Formula  Symmetry  Case  Functional  Remark  Result
InAlO3 (100) surface  Pnma, #62  slab thickness = 10.5 Å  HSE06  -  theoretical band gap 3.41 eV
Au3Sn2Bi (010) surface  P2_1/m, #11  slab thickness = 4.2 Å  WC  doubtful  work function 4.24 eV